a single V adatom on bare TiN(111), ending in Ti | rev-vdW-DF2 (remark: the same calculation in r2SCAN+rVV10 missed its lab check on metal adatoms; the program warned about an electronic state) | Ead, free-atom reference (negative for exothermic adsorption): -4.486 eV
Ta_1 on clean TiC(100) | r2SCAN+rVV10 (remark: this method missed its lab check on metal adatoms) | Ead, free-atom reference (negative for exothermic adsorption): -5.586 eV
single Co adatom on Ru(0001) with 0.25 ML Ti substituted into the top layer | RPBE (remark: the same calculation in r2SCAN+rVV10 missed its lab check on metal adatoms; the added element's arrangement is assumed) | Ead, free-atom reference (negative for exothermic adsorption): -3.855 eV
individual W adatom on Al(111) at +1.5% (tensile) in-plane biaxial strain | RPBE (remark: the same calculation in r2SCAN+rVV10 missed its lab check on metal adatoms) | Ead, free-atom reference (negative for exothermic adsorption): -3.969 eV